Simulation summary

We ran rev-vdW-DF2 on H* on Si-terminated NbSi₂(10-12) pre-covered with 9.8 Si nm⁻² (slab area 1.53 × 10⁻¹⁴ cm² per cell) and found that its shortest H-Si distance (adsorbate H, surface Si) is 1.50 Å.